{"compound": "Hg2TlBi2", "space_group": "No. 139", "method": "r²SCAN+rVV10", "density [g/cm³]": 11.97, "energy above competing phases [meV/atom]": 115, "cohesive energy [eV/atom]": 1.70, "states at Fermi level [per eV per atom]": 0.44}
{"compound": "Re2C", "space_group": "No. 160", "method": "vdW-DF-cx", "density [g/cm³]": 18.44, "energy above competing phases [meV/atom]": 125, "states at Fermi level [per eV per atom]": 0.37}
{"compound": "GaP", "space_group": "No. 136", "method": "r2SCAN", "density [g/cm³]": 3.91, "energy above competing phases [meV/atom]": 91, "cohesive energy [eV/atom]": 3.55, "experiment": "GaP (F-43m): density = 4.13 g/cm³ (theoretical density); GaP (zincblende, F-43m): cohesive energy = 3.51 eV per atom"}
{"compound": "KH", "space_group": "No. 194", "method": "r2SCAN", "density [g/cm³]": 1.48, "energy above competing phases [meV/atom]": 15, "cohesive energy [eV/atom]": 1.87, "experiment": "KH (Fm-3m): density = 1470 kg/m³ (298 K), cohesive energy = 1.89 eV per atom"}
{"compound": "SiPF7", "space_group": "No. 198", "method": "r²SCAN+rVV10", "density [g/cm³]": 2.45, "energy above competing phases [meV/atom]": 20, "cohesive energy [eV/atom]": 4.62}
{"compound": "YNiBeB", "space_group": "No. 19", "method": "r2SCAN", "density [g/cm³]": 5.53, "energy above competing phases [meV/atom]": 147, "cohesive energy [eV/atom]": 5.02, "states at Fermi level [per eV per atom]": 0.12}
{"compound": "BeSnO3", "space_group": "No. 63", "method": "r2SCAN", "density [g/cm³]": 5.46, "energy above competing phases [meV/atom]": 166, "cohesive energy [eV/atom]": 5.26}
{"compound": "Rb2CuZnSiAs3", "space_group": "Pm", "method": "r²SCAN+rVV10", "density [g/cm³]": 3.84, "energy above competing phases [meV/atom]": 133, "cohesive energy [eV/atom]": 2.99}
{"compound": "LiGe", "space_group": "Cmcm", "method": "r2SCAN", "density [g/cm³]": 3.88, "energy above competing phases [meV/atom]": 58, "cohesive energy [eV/atom]": 2.97, "states at Fermi level [per eV per atom]": 0.21, "experiment": "LiGe (I41/a): density = 3.75 g/cm³"}
{"compound": "Ag6SnBi", "space_group": "No. 25", "method": "r2SCAN", "density [g/cm³]": 10.27, "energy above competing phases [meV/atom]": 50, "cohesive energy [eV/atom]": 2.80, "states at Fermi level [per eV per atom]": 0.25}
{"compound": "K5TaO4", "space_group": "No. 125", "method": "r2SCAN", "density [g/cm³]": 2.65, "energy above competing phases [meV/atom]": 85, "cohesive energy [eV/atom]": 4.23, "states at Fermi level [per eV per atom]": 0.16}
{"compound": "Ca3Bi2Sc3Se4", "space_group": "P-3m1", "method": "r²SCAN+rVV10", "density [g/cm³]": 5.46, "energy above competing phases [meV/atom]": 27, "cohesive energy [eV/atom]": 4.66, "states at Fermi level [per eV per atom]": 0.26}
{"compound": "KSi2As3", "space_group": "C2/c", "method": "r2SCAN", "density [g/cm³]": 3.49, "energy above competing phases [meV/atom]": -7, "cohesive energy [eV/atom]": 3.49}
{"compound": "HfTa3Nb4", "space_group": "No. 229", "method": "r2SCAN", "density [g/cm³]": 12.33, "energy above competing phases [meV/atom]": 55, "cohesive energy [eV/atom]": 6.92, "states at Fermi level [per eV per atom]": 1.45}
{"compound": "Sc2Zr3Pt3", "space_group": "No. 193", "method": "PBEsol", "density [g/cm³]": 10.36, "states at Fermi level [per eV per atom]": 0.94}
{"compound": "BiScO4", "space_group": "No. 13", "method": "r2SCAN", "density [g/cm³]": 6.97, "energy above competing phases [meV/atom]": 25, "cohesive energy [eV/atom]": 5.06}
{"compound": "Ba(BrO3)2·H2O", "space_group": "No. 9", "method": "r²SCAN+rVV10", "density [g/cm³]": 4.07, "energy above competing phases [meV/atom]": 80, "cohesive energy [eV/atom]": 3.36, "experiment": "Ba(BrO3)2(H2O)1 (monoclinic, C2/c): density = 3.99 g/cm³ (298 K)"}
{"compound": "Cd2ZnI6", "space_group": "No. 68", "method": "r2SCAN", "density [g/cm³]": 4.66, "energy above competing phases [meV/atom]": 3, "cohesive energy [eV/atom]": 1.96}
{"compound": "Bi7Pt10O24", "space_group": "No. 1", "method": "r2SCAN", "density [g/cm³]": 11.71, "states at Fermi level [per eV per atom]": 0.377}
{"compound": "Ni2PdSn4", "space_group": "No. 12", "method": "r2SCAN", "density [g/cm³]": 8.85, "energy above competing phases [meV/atom]": 5, "cohesive energy [eV/atom]": 4.04, "states at Fermi level [per eV per atom]": 0.35}
{"compound": "SiB4O8", "space_group": "P4322", "method": "r2SCAN", "density [g/cm³]": 1.61, "energy above competing phases [meV/atom]": 58, "cohesive energy [eV/atom]": 6.61}
{"compound": "CsRbAgTaTe4", "space_group": "No. 2", "method": "r²SCAN+rVV10", "density [g/cm³]": 5.50, "energy above competing phases [meV/atom]": 29, "cohesive energy [eV/atom]": 3.64}
{"compound": "AgGa4Al4", "space_group": "No. 139", "method": "revTPSS", "density [g/cm³]": 5.53, "states at Fermi level [per eV per atom]": 0.33}
{"compound": "Si5P3H3", "space_group": "No. 173", "method": "r2SCAN", "density [g/cm³]": 1.67, "cohesive energy [eV/atom]": 3.75}
{"compound": "ZnSb2O4", "space_group": "No. 14", "method": "r²SCAN+rVV10", "density [g/cm³]": 5.79, "energy above competing phases [meV/atom]": 52, "cohesive energy [eV/atom]": 4.14}
{"compound": "Fe5O8", "space_group": "No. 216", "method": "r2SCAN", "density [g/cm³]": 4.69, "energy above competing phases [meV/atom]": 169, "cohesive energy [eV/atom]": 5.00, "states at Fermi level [per eV per atom]": 0.12}
{"compound": "ordered Ga1.25Al0.75Se3", "space_group": "No. 160", "method": "r²SCAN+rVV10", "density [g/cm³]": 4.97, "energy above competing phases [meV/atom]": 25, "cohesive energy [eV/atom]": 3.72}
{"compound": "V5Si3B", "space_group": "P63/mcm", "method": "r2SCAN", "density [g/cm³]": 5.43, "energy above competing phases [meV/atom]": 1, "cohesive energy [eV/atom]": 5.52, "states at Fermi level [per eV per atom]": 0.56}
{"compound": "V5NiSi2", "space_group": "No. 115", "method": "PBEsol", "density [g/cm³]": 6.28, "energy above competing phases [meV/atom]": 34, "states at Fermi level [per eV per atom]": 1.29}
{"compound": "Hf2ZrO3N2", "space_group": "No. 63", "method": "r2SCAN", "density [g/cm³]": 7.73, "energy above competing phases [meV/atom]": 21, "cohesive energy [eV/atom]": 7.50}
{"compound": "Hf2Al5Si", "space_group": "No. 115", "method": "r2SCAN", "density [g/cm³]": 6.54, "energy above competing phases [meV/atom]": 11, "cohesive energy [eV/atom]": 4.84, "states at Fermi level [per eV per atom]": 0.17}
{"compound": "Cs4FeRuO6", "space_group": "No. 5", "method": "r²SCAN+U", "density [g/cm³]": 5.39, "energy above competing phases [meV/atom]": 39}